DFT results

Ag2Au (Cmcm, No. 63); DFT (r2SCAN); real part of the relative permittivity at 633 nm: -16; absorptive part ε2 of the complex permittivity for 633 nm light: 4.0
Sc6RuRh5 (Cmmm, No. 65); DFT (r2SCAN); computed E_gap: 0.0 eV
LaIn2Sn (P4/mmm, No. 123); DFT (r2SCAN); Bader volume averaged over La sites: 23.5 Å³; Bader volume averaged over In sites: 27.4 Å³; Bader volume averaged over Sn sites: 30.9 Å³
EuNbF6 (R-3m, No. 166); r2SCAN+U; average spin moment per Eu atom including induced moments: 6.97 μB; average spin moment per Nb atom including induced moments: 1.02 μB